DFT results

Sr2Pd3SnAs4 (space group P-4m2) was studied in r²SCAN, where its mean interband ε″ (800–2500 nm) equals 32.

Within r²SCAN, Y2Zn17 (space group R-3m) is found to have a mean interband ε″ (800–2500 nm) of 48.

Within r²SCAN, YPdAl6 (space group P4/mmm) is found to have a mean interband ε″ (800–2500 nm) of 37.

Within r²SCAN, NbNiP (space group Pnma) is found to have a mean interband ε″ (800–2500 nm) of 41.

Nb4BTe5 (space group C2/m) was studied in r²SCAN, where its mean interband ε″ (800–2500 nm) equals 21.

Within r²SCAN, YPd4Sn (space group C2/m) is found to have a mean interband ε″ (800–2500 nm) of 40.

Within r²SCAN, Ir4Zn (space group I4/m) is found to have a mean interband ε″ (800–2500 nm) of 77.

Within r2SCAN+rVV10, CoSeI (space group Pmmn) is found to have a mean interband ε″ (800–2500 nm) of 8.8.